Simulation summary

HSE06 gives Au(Ga) in monoclinic InGaZnO4 (indium gallium zinc oxide) (P2/m) (Ga and Zn ordered in rows, charge +1, spin 1/2, about Cs symmetry, nucleus: Zn with 4 O at 1.95 to 2.00 Å, 2.0 Å from the atom with the most spin, mean of 2 alike) (remark: the isotropic part lacks core polarization) an isotropic ⁶⁷Zn hyperfine coupling a of -11.1 MHz and an axial ⁶⁷Zn hyperfine coupling b (A∥ = a + 2b) of 1.92 MHz.